Relaxed structures from a DFT study of S on O's site next to Sr on Hf's site in HfO2 (P21/c)

They can include metastable forms and reference structures, such as a clean host or a free molecule. Learned potentials proposed many of the starting structures, and made any amorphous part.

A periodic cell (Hf47O95SSr, charge +2), relaxed in HSE06:
144
Lattice="-4.2463 10.3485 -5.2284 4.2463 10.3485 5.2284 11.134 -5.1742 -5.2284" pbc="T T T"
Hf 7.75 7.586 -8.953
O 6.238 6.46 -8.015
O 6.461 3.705 -7.912
O 6.716 9.081 -7.696
O 3.415 6.866 -7.041
O 8.492 1.849 -6.924
O 8.615 7 -6.876
Hf 5.147 7.916 -6.722
Hf -0.004 7.986 -6.746
Sr 7.545 4.96 -6.459
Hf 7.327 0.191 -6.31
Hf 2.211 5.383 -6.328
Hf 2.223 10.555 -6.34
Hf 7.324 10.589 -6.317
O 9.125 9.612 -6.122
O 9.079 -0.851 -6.042
O 3.882 4.265 -6.01
O 3.906 9.45 -6.04
O -1.257 9.383 -5.888
O 10.913 -3.842 -5.357
O 5.746 1.256 -5.369
O 5.739 11.725 -5.36
O 10.951 1.261 -5.345
O 10.973 6.429 -5.345
O 0.647 6.504 -5.347
S 8.553 7.515 -5.329
O 0.629 11.661 -5.345
O 10.911 11.706 -5.319
O 11.127 3.801 -5.232
O 5.734 6.553 -5.201
O 6.112 3.7 -5.091
O 1.121 9.026 -5.127
O 6.177 9.12 -5.087
O 8.385 6.131 -4.509
O 2.945 11.241 -4.468
O 8.088 11.255 -4.455
O 8.075 0.86 -4.421
O 2.946 6.033 -4.431
O -2.169 11.265 -4.373
Hf 4.682 4.949 -4.158
Hf 4.627 10.159 -4.153
Hf 9.772 -0.23 -4.128
Hf -0.456 10.156 -4.123
Hf 9.796 10.165 -4.149
Hf 9.776 15.3 -4.126
Hf 10.032 4.954 -3.953
Hf 12.06 2.307 -3.699
Hf 6.875 2.353 -3.722
Hf 1.823 7.553 -3.748
Hf 12.076 7.569 -3.679
Hf 1.805 12.733 -3.743
Hf 6.852 12.728 -3.715
Hf 11.991 12.751 -3.686
O 8.629 3.561 -3.576
Hf 6.702 7.637 -3.628
O 8.628 -1.716 -3.398
O 3.468 3.476 -3.373
O 3.492 8.637 -3.4
O 8.542 8.708 -3.361
O -1.579 13.79 -3.373
O 3.495 13.814 -3.429
O 8.45 13.882 -3.393
O -1.798 8.905 -3.061
O 0.202 6.424 -2.758
O 5.334 1.254 -2.739
O 10.445 1.263 -2.744
O 5.259 6.416 -2.654
O 10.51 6.436 -2.672
O 10.506 11.53 -2.734
O 0.222 11.635 -2.725
O 5.286 11.593 -2.724
O 5.329 16.789 -2.726
O 5.798 -1.256 -2.51
O 0.69 3.923 -2.497
O 5.82 3.917 -2.506
O 10.988 3.902 -2.478
O 10.912 9.048 -2.503
O 0.69 9.074 -2.542
O 5.756 9.074 -2.47
O 0.789 14.331 -2.514
O 5.773 14.266 -2.5
O 7.656 6.82 -1.918
O 7.613 11.983 -1.859
O 2.544 1.662 -1.816
O 7.656 1.737 -1.84
O 12.751 1.737 -1.837
O 2.469 6.885 -1.806
O 12.802 6.891 -1.81
O 2.513 12.058 -1.826
O 2.546 17.228 -1.83
Hf -0.752 7.767 -1.625
Hf -0.875 2.796 -1.523
Hf 4.247 2.786 -1.537
Hf 9.348 2.804 -1.528
Hf 4.189 7.944 -1.477
Hf 9.332 7.978 -1.511
Hf 4.237 13.149 -1.531
Hf 9.257 13.107 -1.532
Hf -0.659 13.226 -1.55
Hf 1.328 0.209 -1.059
Hf 1.39 5.323 -1.073
Hf 6.451 5.384 -1.092
Hf 1.373 10.561 -1.118
Hf 6.426 10.551 -1.066
Hf 1.371 15.803 -1.058
Hf 11.615 5.413 -1.021
O 3.066 4.261 -0.759
O 8.177 4.301 -0.829
O 13.303 4.294 -0.779
O 3.012 9.437 -0.767
O 3.046 14.647 -0.786
O 8.113 9.397 -0.75
O 4.874 6.495 -0.08
O 10.005 6.52 -0.102
O 4.867 11.664 -0.109
O 0.245 3.823 0.127
O 5.383 3.836 0.104
O 10.469 3.867 0.096
O 5.337 9.008 0.129
O 10.492 9.016 0.106
O 0.288 14.213 0.118
O 5.364 14.171 0.108
O 0.255 19.38 0.107
O 2.105 6.017 0.817
O 7.219 6.092 0.765
O 12.332 6.083 0.799
O 2.062 11.19 0.814
O 7.214 11.25 0.768
O 2.14 16.482 0.831
Hf 3.828 4.953 1.108
Hf 8.917 4.979 1.079
Hf 3.795 10.138 1.112
Hf 8.912 10.128 1.08
Hf 3.817 15.284 1.054
Hf 6.021 7.555 1.538
Hf 11.148 7.562 1.547
Hf 6.033 12.712 1.537
O 2.582 8.637 1.806
O 2.627 13.818 1.812
O 7.694 8.695 1.88
O 4.451 6.449 2.528
O 4.454 11.614 2.505
O 4.904 9.104 2.738
Hf 3.352 7.985 3.703

A periodic cell (Hf47O95SSr), relaxed in HSE06:
144
Lattice="-4.2463 10.3485 -5.2284 4.2463 10.3485 5.2284 11.134 -5.1742 -5.2284" pbc="T T T"
Hf 7.734 7.638 -8.997
O 6.215 6.547 -8.08
O 6.537 3.766 -7.892
O 6.654 9.196 -7.783
O 8.485 1.779 -7.001
O 3.399 6.888 -7.048
Hf 5.054 2.788 -6.761
Hf 0.005 7.996 -6.758
Hf 5.126 7.963 -6.749
Hf 7.331 0.212 -6.319
Sr 7.332 5.253 -6.345
Hf 2.207 5.393 -6.319
Hf 2.214 10.551 -6.325
Hf 7.191 10.68 -6.34
S 8.313 7.78 -6.112
O 8.891 9.339 -6.127
O 9.069 -0.859 -6.047
O 3.897 4.305 -6.035
O 9.399 4.408 -6.032
O -1.189 9.502 -6.007
O 3.925 9.47 -6.039
O 10.92 -3.825 -5.384
O 5.748 1.277 -5.365
O 0.622 6.513 -5.351
O 10.898 1.317 -5.337
O 11.014 6.511 -5.324
O 0.643 11.672 -5.337
O 5.712 11.736 -5.343
O 10.872 11.67 -5.333
O 5.61 6.609 -5.224
O 6.086 3.714 -5.066
O 1.12 9.012 -5.125
O 6.227 9.123 -5.118
O 8.091 11.243 -4.486
O 8.04 0.849 -4.417
O 2.904 6.016 -4.412
O 2.948 11.186 -4.426
O -2.207 11.229 -4.293
Hf 9.761 -0.187 -4.155
Hf 9.787 15.306 -4.156
Hf 4.67 4.977 -4.139
Hf 9.797 4.954 -4.106
O 8.054 5.9 -4.08
Hf -0.461 10.123 -4.139
Hf 4.664 10.106 -4.125
Hf 9.805 10.17 -4.092
Hf 1.845 12.712 -3.758
Hf 6.862 2.363 -3.702
Hf 12.051 2.37 -3.7
Hf 1.776 7.542 -3.708
Hf 6.913 7.518 -3.713
Hf 12.053 7.533 -3.685
Hf 6.869 12.737 -3.708
Hf 12.011 12.741 -3.692
O 8.645 3.374 -3.472
O 3.536 13.77 -3.463
O 8.599 -1.694 -3.425
O 3.471 3.476 -3.381
O -1.638 8.624 -3.416
O 3.49 8.616 -3.41
O 8.62 8.678 -3.411
O 8.501 13.869 -3.413
O -1.568 13.742 -3.336
O 5.308 1.252 -2.729
O 10.419 1.31 -2.726
O 0.217 6.423 -2.734
O 5.315 6.418 -2.676
O 10.484 6.451 -2.713
O 0.233 11.601 -2.731
O 5.302 11.594 -2.727
O 10.435 11.55 -2.72
O 5.323 16.79 -2.728
O 5.809 -1.249 -2.512
O 0.682 3.925 -2.502
O 5.806 3.921 -2.484
O 10.933 3.928 -2.498
O 0.698 9.092 -2.524
O 5.8 9.085 -2.506
O 10.954 9.088 -2.521
O 0.808 14.328 -2.54
O 5.784 14.271 -2.499
O 2.513 1.717 -1.782
O 7.607 1.74 -1.782
O 12.785 1.678 -1.809
O 2.517 6.894 -1.797
O 12.793 6.881 -1.824
O 7.617 12.036 -1.846
O 2.478 12.098 -1.802
O 2.516 17.287 -1.789
O 7.583 6.99 -1.723
Hf -0.888 2.807 -1.552
Hf -0.508 13.111 -1.576
Hf 4.241 2.803 -1.525
Hf 9.315 2.843 -1.548
Hf -0.857 7.973 -1.519
Hf 4.261 7.951 -1.528
Hf 9.349 7.98 -1.525
Hf 4.233 13.139 -1.525
Hf 1.331 0.217 -1.08
Hf 1.345 5.397 -1.094
Hf 6.456 5.409 -1.094
Hf 11.578 5.395 -1.085
Hf 1.387 10.488 -1.052
Hf 6.449 10.546 -1.092
Hf 1.38 15.798 -1.07
O 3.038 4.28 -0.764
O 13.3 4.294 -0.803
O 8.185 4.36 -0.836
O 3.121 9.491 -0.81
O 8.187 9.499 -0.806
O 3.063 14.669 -0.82
O 4.87 6.495 -0.084
O 10.003 6.507 -0.114
O 4.894 11.675 -0.118
O 0.238 3.848 0.093
O 5.37 3.836 0.105
O 10.478 3.865 0.102
O 0.421 8.971 0.136
O 5.396 9.001 0.116
O 10.493 9.002 0.095
O 0.205 14.225 0.075
O 5.357 14.181 0.111
O 0.255 19.371 0.076
O 2.073 6.015 0.816
O 7.181 6.023 0.837
O 12.329 6.069 0.778
O 2.128 11.209 0.825
O 7.202 11.229 0.798
O 2.07 16.384 0.82
Hf 3.802 4.958 1.086
Hf 8.927 4.982 1.084
Hf 3.83 10.133 1.098
Hf 8.92 10.138 1.07
Hf 3.812 15.313 1.081
Hf 6.028 7.549 1.529
Hf 11.155 7.555 1.523
Hf 6.033 12.726 1.533
O 2.651 8.613 1.819
O 7.742 8.636 1.813
O 2.622 13.811 1.793
O 4.452 6.435 2.521
O 4.466 11.609 2.494
O 4.947 9.107 2.731
Hf 3.361 7.98 3.698

A periodic cell (Hf47O95SSr, charge -2), relaxed in HSE06:
144
Lattice="-4.2463 10.3485 -5.2284 4.2463 10.3485 5.2284 11.134 -5.1742 -5.2284" pbc="T T T"
Sr 7.796 7.645 -8.961
O 6.04 6.263 -7.823
O 6.679 3.823 -7.72
O 6.504 9.282 -7.69
O 8.506 1.718 -7.008
O 3.353 6.919 -7.011
Hf 5.057 2.756 -6.766
Hf 0.03 7.97 -6.767
Hf 5.152 7.95 -6.752
Hf 7.311 0.199 -6.319
Hf 2.223 5.386 -6.316
Hf 2.219 10.544 -6.301
Hf 7.367 10.584 -6.328
Hf 7.141 5.208 -6.231
S 8.226 7.337 -6.246
O 9.013 4.351 -6.052
O -1.14 9.452 -6.085
O 9.269 9.756 -6.114
O 8.953 -0.918 -6.034
O 3.927 4.298 -6.023
O 3.914 9.46 -6.03
O 10.794 -3.927 -5.46
O 5.777 11.681 -5.359
O 5.733 1.31 -5.339
O 10.877 1.393 -5.34
O 0.646 6.503 -5.339
O 5.645 6.464 -5.258
O 10.96 6.529 -5.317
O 0.645 11.681 -5.327
O 10.948 11.721 -5.313
O 6.162 3.766 -5.086
O 1.152 8.999 -5.121
O 6.204 9.037 -5.088
O 8.014 0.827 -4.403
O 2.91 6.005 -4.383
O -2.149 11.011 -4.437
O 2.951 11.214 -4.422
O 8.061 11.2 -4.393
Hf 9.763 -0.194 -4.15
Hf -0.444 10.125 -4.157
Hf 9.807 10.162 -4.154
Hf 4.639 4.965 -4.087
Hf 9.727 4.971 -4.129
O 7.844 5.707 -4.098
Hf 4.673 10.114 -4.147
Hf 9.801 15.323 -4.144
Hf 6.942 7.51 -3.76
Hf 6.884 2.345 -3.671
Hf 12.013 2.404 -3.718
Hf 1.768 7.547 -3.682
Hf 12.033 7.536 -3.688
Hf 1.789 12.733 -3.709
Hf 6.881 12.723 -3.718
Hf 12.036 12.72 -3.688
O 8.667 3.331 -3.469
O 8.644 8.62 -3.458
O 3.544 13.773 -3.457
O 8.627 -1.769 -3.443
O 3.488 3.431 -3.393
O -1.596 8.573 -3.425
O 3.489 8.624 -3.416
O 8.607 13.788 -3.424
O -1.315 13.819 -3.338
O 10.458 1.333 -2.753
O 5.314 1.241 -2.71
O 0.201 6.426 -2.71
O 5.303 6.425 -2.694
O 10.413 6.445 -2.742
O 0.225 11.621 -2.695
O 5.323 11.596 -2.742
O 10.438 11.59 -2.725
O 5.325 16.76 -2.742
O 5.817 -1.255 -2.514
O 0.704 3.915 -2.538
O 5.796 3.906 -2.486
O 10.909 3.962 -2.524
O 0.686 9.094 -2.487
O 5.805 9.085 -2.506
O 10.928 9.09 -2.513
O 0.922 14.339 -2.472
O 5.822 14.267 -2.511
O 2.499 1.725 -1.778
O 7.628 1.721 -1.787
O 12.727 1.791 -1.804
O 2.514 6.913 -1.792
O 12.739 6.884 -1.822
O 7.603 6.975 -1.771
O 2.531 12.074 -1.806
O 7.6 12.065 -1.811
O 2.547 17.257 -1.825
Hf -0.901 2.804 -1.531
Hf 4.22 2.803 -1.5
Hf 9.372 2.787 -1.549
Hf -0.912 8.003 -1.518
Hf 4.247 7.973 -1.533
Hf 9.352 7.982 -1.536
Hf 4.25 13.149 -1.537
Hf -0.658 13.28 -1.494
Hf 1.341 0.199 -1.055
Hf 1.305 5.393 -1.084
Hf 6.477 5.406 -1.115
Hf 11.577 5.387 -1.094
Hf 6.444 10.543 -1.098
Hf 1.346 10.564 -1.073
Hf 1.398 15.794 -1.065
O 8.203 4.336 -0.859
O 3.042 4.313 -0.79
O 13.272 4.284 -0.811
O 3.07 9.485 -0.803
O 8.191 9.514 -0.832
O 3.111 14.677 -0.803
O 4.916 6.534 -0.111
O 10.004 6.504 -0.128
O 4.892 11.676 -0.134
O 0.107 3.999 -0.049
O 10.486 3.835 0.097
O 5.384 3.854 0.1
O 5.382 9.025 0.116
O 10.467 9.001 0.108
O 0.215 9.052 0.104
O 0.322 14.228 0.137
O 5.391 14.172 0.102
O 0.229 19.354 0.121
O 2.052 6.034 0.825
O 7.197 6.023 0.804
O 12.293 6.015 0.806
O 2.105 11.224 0.812
O 7.19 11.201 0.81
O 2.113 16.393 0.83
Hf 3.829 5 1.086
Hf 8.925 4.962 1.065
Hf 3.809 10.138 1.092
Hf 8.917 10.133 1.081
Hf 3.826 15.297 1.092
Hf 11.156 7.542 1.526
Hf 6.032 7.554 1.522
Hf 6.016 12.71 1.53
O 2.622 8.641 1.803
O 7.764 8.606 1.775
O 2.623 13.805 1.807
O 4.454 6.457 2.516
O 4.459 11.611 2.466
O 4.934 9.089 2.73
Hf 3.349 7.987 3.707

A periodic cell (Hf47O95SSr, charge +2), relaxed in DD-r2SCAN (22% exact exchange):
144
Lattice="-4.2408 10.328 -5.2028 4.2408 10.328 5.2028 11.0645 -5.164 -5.2028" pbc="T T T"
Hf 7.686 7.569 -8.912
O 6.183 6.443 -7.967
O 6.41 3.705 -7.877
O 6.669 9.065 -7.663
O 3.363 6.874 -6.991
O 8.413 1.878 -6.866
O 8.546 6.986 -6.851
Hf 5.106 7.894 -6.691
Hf -0.02 7.967 -6.716
Sr 7.541 4.916 -6.435
Hf 7.273 0.192 -6.281
Hf 2.18 5.37 -6.3
Hf 2.195 10.533 -6.314
Hf 7.271 10.566 -6.289
O 9.078 9.61 -6.112
O 9.035 -0.821 -6.037
O 3.859 4.277 -6.002
O 3.884 9.452 -6.033
O -1.258 9.379 -5.877
O 10.837 -3.832 -5.327
O 5.697 1.258 -5.342
O 10.875 1.263 -5.314
O 10.895 6.418 -5.325
O 0.622 6.494 -5.318
S 8.487 7.496 -5.313
O 0.606 11.642 -5.321
O 5.688 11.704 -5.33
O 10.837 11.686 -5.291
O 5.689 6.542 -5.176
O 6.074 3.694 -5.076
O 1.108 9.006 -5.109
O 6.135 9.102 -5.066
O 8.326 6.126 -4.485
O 8.01 0.841 -4.383
O 2.905 6.002 -4.393
O 2.901 11.198 -4.43
O 8.024 11.217 -4.422
O -2.18 11.228 -4.344
Hf 9.716 -0.226 -4.109
Hf 4.651 4.944 -4.144
Hf -0.46 10.14 -4.109
Hf 4.594 10.143 -4.133
Hf 9.736 10.148 -4.13
Hf 9.719 15.276 -4.105
Hf 9.976 4.952 -3.938
Hf 11.988 2.307 -3.684
Hf 6.83 2.354 -3.709
Hf 1.803 7.54 -3.732
Hf 12.006 7.559 -3.664
Hf 1.784 12.712 -3.729
Hf 6.804 12.705 -3.699
Hf 11.919 12.73 -3.672
O 8.583 3.55 -3.582
Hf 6.658 7.625 -3.611
O 8.593 -1.735 -3.406
O 3.455 3.452 -3.378
O 3.48 8.599 -3.403
O -1.57 13.747 -3.374
O 3.482 13.769 -3.431
O 8.412 13.835 -3.4
O 8.494 8.688 -3.349
O -1.792 8.879 -3.059
O 5.296 1.252 -2.725
O 10.378 1.26 -2.728
O 0.188 6.407 -2.741
O 10.444 6.428 -2.658
O 10.439 11.511 -2.718
O 0.209 11.608 -2.715
O 5.243 11.569 -2.708
O 5.289 16.755 -2.711
O 5.22 6.403 -2.64
O 5.769 -1.249 -2.505
O 0.686 3.918 -2.492
O 5.792 3.913 -2.502
O 10.933 3.899 -2.474
O 10.859 9.037 -2.498
O 0.683 9.056 -2.535
O 5.722 9.061 -2.46
O 5.743 14.241 -2.495
O 0.782 14.305 -2.509
O 7.605 6.819 -1.898
O 2.514 1.678 -1.794
O 7.602 1.755 -1.819
O 12.667 1.756 -1.813
O 2.434 6.895 -1.778
O 12.718 6.904 -1.783
O 7.556 11.978 -1.836
O 2.478 12.059 -1.798
O 2.514 17.212 -1.806
Hf -0.754 7.752 -1.613
Hf -0.873 2.789 -1.516
Hf 4.223 2.78 -1.534
Hf 9.301 2.797 -1.522
Hf 4.164 7.928 -1.47
Hf 9.284 7.964 -1.505
Hf 4.212 13.121 -1.524
Hf 9.212 13.081 -1.527
Hf -0.66 13.2 -1.547
Hf 1.316 0.207 -1.058
Hf 1.378 5.311 -1.071
Hf 6.414 5.371 -1.089
Hf 1.359 10.537 -1.118
Hf 6.388 10.529 -1.062
Hf 1.359 15.769 -1.056
Hf 11.555 5.401 -1.018
O 3.063 4.276 -0.776
O 8.148 4.311 -0.842
O 13.252 4.311 -0.798
O 3.014 9.447 -0.786
O 8.08 9.395 -0.758
O 3.042 14.639 -0.8
O 4.844 6.485 -0.078
O 9.95 6.511 -0.099
O 4.835 11.645 -0.105
O 0.006 8.962 -0.009
O 0.25 3.814 0.118
O 5.362 3.828 0.097
O 10.424 3.859 0.088
O 5.316 8.989 0.126
O 10.449 9 0.098
O 5.344 14.142 0.1
O 0.293 14.183 0.111
O 0.259 19.34 0.101
O 2.08 5.985 0.83
O 12.258 6.05 0.812
O 7.173 6.064 0.775
O 2.03 11.14 0.832
O 7.167 11.21 0.78
O 2.12 16.432 0.845
Hf 3.805 15.257 1.048
Hf 3.812 4.948 1.101
Hf 8.878 4.974 1.072
Hf 3.78 10.123 1.106
Hf 8.873 10.113 1.074
Hf 5.993 7.544 1.529
Hf 11.097 7.553 1.535
Hf 6.007 12.692 1.527
O 2.592 8.597 1.774
O 2.636 13.768 1.782
O 7.675 8.661 1.854
O 4.43 6.434 2.518
O 4.432 11.59 2.497
O 4.893 9.088 2.719
Hf 3.346 7.967 3.684

A periodic cell (Hf47O95SSr), relaxed in DD-r2SCAN (22% exact exchange):
144
Lattice="-4.2408 10.328 -5.2028 4.2408 10.328 5.2028 11.0645 -5.164 -5.2028" pbc="T T T"
Hf 7.668 7.621 -8.951
O 6.149 6.531 -8.034
O 6.484 3.759 -7.855
O 6.6 9.177 -7.748
O 3.342 6.894 -6.994
O 8.405 1.799 -6.943
Hf 5.01 2.777 -6.726
Hf 5.076 7.942 -6.716
Hf -0.016 7.974 -6.723
Hf 7.273 0.208 -6.287
Sr 7.28 5.24 -6.316
Hf 2.174 5.376 -6.287
Hf 2.18 10.526 -6.294
Hf 7.132 10.65 -6.305
S 8.25 7.758 -6.093
O 8.831 9.311 -6.1
O 9.02 -0.836 -6.036
O 3.873 4.315 -6.024
O 9.359 4.429 -6.023
O -1.19 9.499 -5.993
O 3.899 9.473 -6.028
O 10.843 -3.821 -5.351
O 5.697 1.274 -5.332
O 10.82 1.315 -5.303
O 0.595 6.5 -5.317
O 10.941 6.501 -5.288
O 0.614 11.649 -5.307
O 10.794 11.644 -5.303
O 5.659 11.71 -5.311
O 5.561 6.595 -5.196
O 1.103 8.99 -5.104
O 6.18 9.099 -5.092
O 6.044 3.701 -5.045
O 7.97 0.823 -4.375
O 2.862 5.982 -4.372
O 2.901 11.14 -4.384
O 8.024 11.201 -4.448
O -2.222 11.188 -4.255
Hf 9.7 -0.186 -4.132
Hf 9.736 4.948 -4.086
Hf 4.635 4.967 -4.118
Hf -0.471 10.103 -4.116
Hf 4.626 10.087 -4.102
Hf 9.743 10.147 -4.069
Hf 9.726 15.276 -4.133
O 7.985 5.872 -4.037
Hf 6.816 2.361 -3.684
Hf 11.977 2.363 -3.68
Hf 1.753 7.527 -3.689
Hf 6.861 7.505 -3.691
Hf 11.981 7.52 -3.665
Hf 1.822 12.688 -3.742
Hf 6.819 12.711 -3.688
Hf 11.939 12.715 -3.674
O 8.606 3.348 -3.475
O 3.522 13.719 -3.464
O 8.558 -1.713 -3.427
O 3.455 3.447 -3.382
O -1.629 8.585 -3.414
O 3.474 8.576 -3.41
O 8.574 8.642 -3.402
O 8.46 13.817 -3.415
O -1.563 13.702 -3.332
O 5.267 1.246 -2.71
O 10.351 1.302 -2.705
O 0.198 6.408 -2.712
O 5.273 6.401 -2.659
O 10.416 6.435 -2.693
O 10.368 11.525 -2.7
O 0.221 11.571 -2.714
O 5.258 11.565 -2.706
O 5.279 16.752 -2.708
O 5.775 -1.247 -2.503
O 0.676 3.917 -2.494
O 5.772 3.913 -2.477
O 10.877 3.919 -2.49
O 0.693 9.072 -2.515
O 5.767 9.066 -2.496
O 10.896 9.07 -2.511
O 5.751 14.242 -2.49
O 0.8 14.299 -2.532
O 2.479 1.731 -1.755
O 12.707 1.681 -1.784
O 7.547 1.758 -1.753
O 2.483 6.897 -1.77
O 12.708 6.886 -1.794
O 7.556 12.029 -1.818
O 2.441 12.096 -1.772
O 2.48 17.272 -1.761
O 7.523 6.993 -1.693
Hf -0.507 13.081 -1.566
Hf -0.889 2.796 -1.541
Hf 4.214 2.792 -1.517
Hf 9.265 2.832 -1.539
Hf 4.233 7.931 -1.518
Hf -0.86 7.956 -1.507
Hf 9.296 7.959 -1.514
Hf 4.206 13.108 -1.514
Hf 1.318 0.211 -1.075
Hf 1.33 5.381 -1.088
Hf 6.419 5.392 -1.09
Hf 11.515 5.379 -1.079
Hf 6.41 10.519 -1.085
Hf 1.367 15.761 -1.065
Hf 1.371 10.462 -1.048
O 8.156 4.37 -0.85
O 3.032 4.289 -0.777
O 13.244 4.3 -0.816
O 3.113 9.492 -0.825
O 8.155 9.498 -0.817
O 3.059 14.66 -0.833
O 4.839 6.482 -0.079
O 9.945 6.494 -0.106
O 4.86 11.652 -0.11
O 0.24 3.836 0.089
O 5.348 3.825 0.099
O 10.43 3.851 0.097
O 0.42 8.947 0.132
O 5.37 8.978 0.112
O 10.446 8.981 0.09
O 5.334 14.149 0.107
O 0.21 14.195 0.073
O 0.258 19.325 0.073
O 2.05 5.983 0.828
O 12.254 6.033 0.794
O 2.103 11.163 0.842
O 7.151 11.183 0.815
O 2.045 16.327 0.837
O 7.132 5.986 0.853
Hf 3.786 4.949 1.081
Hf 8.885 4.973 1.081
Hf 3.812 10.113 1.095
Hf 8.878 10.119 1.067
Hf 3.796 15.285 1.079
Hf 5.999 7.534 1.521
Hf 11.1 7.541 1.516
Hf 6.002 12.702 1.526
O 2.654 8.572 1.795
O 7.721 8.595 1.787
O 2.628 13.76 1.767
O 4.431 6.416 2.513
O 4.442 11.581 2.489
O 4.934 9.088 2.713
Hf 3.355 7.957 3.681

A periodic cell (Hf47O95SSr, charge -2), relaxed in DD-r2SCAN (22% exact exchange):
144
Lattice="-4.2408 10.328 -5.2028 4.2408 10.328 5.2028 11.0645 -5.164 -5.2028" pbc="T T T"
Sr 7.732 7.635 -8.923
O 5.98 6.254 -7.783
O 6.624 3.823 -7.688
O 6.451 9.268 -7.655
O 8.425 1.738 -6.954
O 3.301 6.926 -6.96
Hf 5.01 2.751 -6.731
Hf 5.103 7.936 -6.718
Hf 0.008 7.956 -6.731
Hf 7.25 0.2 -6.288
Hf 2.188 5.377 -6.285
Hf 2.183 10.525 -6.27
Hf 7.308 10.562 -6.297
Hf 7.085 5.202 -6.205
S 8.166 7.326 -6.213
O -1.138 9.466 -6.076
O 9.212 9.748 -6.101
O 8.901 -0.89 -6.024
O 3.899 4.312 -6.009
O 8.956 4.36 -6.034
O 3.884 9.463 -6.017
O 10.715 -3.915 -5.427
O 5.678 1.314 -5.306
O 10.798 1.393 -5.307
O 0.618 6.496 -5.305
O 10.884 6.518 -5.285
O 0.615 11.664 -5.294
O 5.722 11.662 -5.326
O 10.868 11.701 -5.281
O 5.596 6.458 -5.229
O 6.118 3.76 -5.066
O 1.131 8.983 -5.098
O 6.158 9.023 -5.066
O 7.943 0.809 -4.361
O -2.177 10.961 -4.392
O 2.905 11.176 -4.382
O 7.994 11.162 -4.356
O 2.865 5.978 -4.342
Hf 9.701 -0.186 -4.128
Hf 4.601 4.961 -4.066
Hf 9.663 4.969 -4.108
O 7.782 5.693 -4.061
Hf -0.457 10.112 -4.132
Hf 4.635 10.102 -4.125
Hf 9.745 10.146 -4.134
Hf 9.738 15.298 -4.124
Hf 6.834 2.349 -3.653
Hf 11.938 2.404 -3.698
Hf 1.743 7.54 -3.662
Hf 6.89 7.504 -3.737
Hf 11.959 7.527 -3.669
Hf 1.765 12.715 -3.693
Hf 6.832 12.703 -3.7
Hf 11.962 12.702 -3.67
O 8.621 3.315 -3.467
O 3.526 13.729 -3.457
O 8.585 -1.782 -3.444
O 3.472 3.405 -3.393
O -1.585 8.535 -3.426
O 3.471 8.59 -3.415
O 8.597 8.594 -3.448
O 8.563 13.744 -3.424
O -1.295 13.763 -3.346
O 5.27 1.241 -2.689
O 10.389 1.331 -2.733
O 0.182 6.414 -2.69
O 5.26 6.414 -2.676
O 10.345 6.434 -2.722
O 0.212 11.595 -2.675
O 5.279 11.574 -2.722
O 10.368 11.568 -2.706
O 5.281 16.729 -2.72
O 5.783 -1.247 -2.505
O 0.696 3.914 -2.529
O 5.761 3.904 -2.479
O 10.849 3.959 -2.517
O 0.677 9.08 -2.478
O 5.773 9.071 -2.498
O 10.869 9.077 -2.505
O 5.788 14.245 -2.503
O 0.912 14.319 -2.465
O 7.568 1.743 -1.759
O 12.641 1.809 -1.775
O 2.478 6.925 -1.762
O 12.653 6.895 -1.794
O 2.495 12.076 -1.777
O 7.538 12.065 -1.783
O 2.511 17.249 -1.794
O 2.46 1.748 -1.745
O 7.544 6.983 -1.743
Hf -0.904 2.799 -1.522
Hf 4.193 2.798 -1.49
Hf 9.318 2.783 -1.54
Hf -0.915 7.985 -1.508
Hf 4.22 7.958 -1.523
Hf 9.299 7.968 -1.525
Hf 4.222 13.123 -1.527
Hf -0.658 13.249 -1.49
Hf 1.326 0.197 -1.05
Hf 1.292 5.383 -1.078
Hf 6.439 5.394 -1.11
Hf 11.512 5.376 -1.088
Hf 1.332 10.541 -1.066
Hf 6.405 10.522 -1.091
Hf 1.383 15.763 -1.059
O 8.171 4.35 -0.871
O 3.038 4.331 -0.804
O 13.214 4.297 -0.826
O 3.066 9.491 -0.817
O 8.159 9.519 -0.841
O 3.105 14.672 -0.816
O 0.105 3.993 -0.053
O 4.883 6.525 -0.105
O 9.945 6.497 -0.12
O 4.859 11.658 -0.126
O 5.364 3.849 0.094
O 10.437 3.828 0.092
O 0.215 9.034 0.1
O 5.359 9.007 0.111
O 10.419 8.985 0.104
O 5.367 14.145 0.098
O 0.322 14.199 0.132
O 0.228 19.314 0.113
O 2.025 6 0.844
O 7.147 5.995 0.819
O 12.217 5.985 0.82
O 2.079 11.182 0.829
O 7.138 11.16 0.828
O 2.085 16.342 0.846
Hf 3.812 4.996 1.083
Hf 8.882 4.959 1.063
Hf 3.792 10.123 1.089
Hf 8.873 10.119 1.081
Hf 3.808 15.273 1.089
Hf 6.003 7.545 1.515
Hf 11.101 7.533 1.518
Hf 5.985 12.691 1.524
O 7.744 8.57 1.749
O 2.626 8.603 1.775
O 2.626 13.76 1.78
O 4.432 6.445 2.51
O 4.435 11.589 2.461
O 4.92 9.076 2.713
Hf 3.341 7.969 3.69
